When Ta diffusion along the Σ11 [1-10] symmetric tilt boundary with a (113) boundary plane in fcc Ir is calculated with DFT (PBEsol) (remark: the same calculation in r2SCAN missed its lab check), the vacancy-mediated migration barrier of substitutional Ta on Ir sites along [1-10], as an Ta–vacancy pair is 1.50 eV and the vacancy-mediated migration barrier of substitutional Ta on Ir sites along [33-2], as an Ta–vacancy pair is 2.72 eV.